DFT results

Formula	Space group	Functional	Remark	ΔE_mix vs. P4mm TiVMnFe and P4mm TiVMnCo [meV per atom]
Ti2V2Mn2FeCo	P4mm, #99	DFT (PBE)	doubtful: it includes the strain energy of another functional's geometry	2.439